First-principles data

With r2SCAN, we obtain for an N vacancy with added F near the interface of Si₃N₄ on the polar faces of GaN (1.4 Å into the GaN from its (0001) gallium-face interface with Si₃N₄ (interface 1)) (remark: one site in one model; not checked against measurements) a dissociation energy for release of a free F atom, defect charge q = +2 in both initial and final states of 6.41 eV, a dissociation energy for release of a free F atom, defect charge q = +1 in both initial and final states of 3.94 eV, a dissociation energy for release of a free F atom, defect charge q = 0 in both initial and final states of 4.56 eV, an E_bind(F) (relative to the isolated atom, ε_F at the VBM of GaN, positive if exothermic) of 6.27 eV, a binding energy relative to an isolated F atom with the Fermi level at midgap of GaN (positive = bound) of 5.09 eV and an energy cost of removing the bound F as a free atom with E_F at the conduction band edge of GaN of 4.56 eV.

Calculations on N_O-F complex near the a-SiO₂/a-InGaZnO₄ interface (3.0 Å from interface 1 on the amorphous InGaZnO₄ side) with HSE06 (remark: one site in one model; includes a wider rearrangement of the stack; not checked against measurements) yield a dissociation energy for release of a free F atom, defect charge q = 0 in both initial and final states of 3.27 eV.

Calculations on the Si_2Ge≡Ge• dangling bond with added F, near the SiO₂/relaxed Si₀.₇₅Ge₀.₂₅(001) interface (z = 0.9 Å into Si₀.₇₅Ge₀.₂₅, with z = 0 at interface 1) with HISS (remark: one site in one model; the site was built around H, so may be tight; a lower structure may be missing; the passivant doesn't stay bonded at the defect; the defect moves or rebonds away from this site; not checked against measurements) yield a dissociation energy for release of a free F atom, defect charge q = -1 in both initial and final states of 3.68 eV.

Calculations on an N dangling bond (backed by three Si) with added F near the interface of Si3N4 on Si(111) (5.1 Å from interface 1 on the amorphous Si₃N₄ side) with r2SCAN (remark: one site in one model; the site was built around H, so may be tight; a lower structure may be missing; not checked against measurements) yield a fluorine binding energy referenced to the free atom for a Fermi level at the silicon valence band edge (positive when bound) of 0.59 eV, an E_b vs. free F atom (E_F at Si midgap, positive if bound) of 0.21 eV and a BE relative to gas-phase atomic F (E_C − E_F = 0 in Si, positive = favorable binding) of -0.17 eV.